DFT results

## amorphous InGaZnO4, In atom (bonded to 5 O at 2.07 to 2.25 Å), melt-quench model no. 8, without defects
r2SCAN meta-GGA results
remark: such values missed their lab check, which had only other elements; a learned potential made the glass
C_Q(¹¹⁵In): -215 MHz
quadrupolar asymmetry: 0.73